Computed values

According to sX-LDA, PbFCl-type YOCl has a theoretical E_gap of 6.0 eV. According to r²SCAN, Y4SeS4 [C2/m] (on the lattice of Sc4SeS4) has a theoretical E_gap of 0.0 eV.